Q: What does DFT (PBEsol) give for TaCrTiC in P-3m1 (at 15 GPa)?
A: The density of states within about 0.2 eV of the Fermi level is 0.935 states/eV per atom.